Simulation summary

a collision-limit estimate on r2SCAN-D4//PBE0-D3(BJ) with Lindemann falloff run on the gas-phase reaction Al(CH3)Cl2 → Al(CH3)Cl + Cl (remark: not checked against measurements) finished: lg(k_upper / s⁻¹) at 300 °C, 100 Pa of N2 = -27.8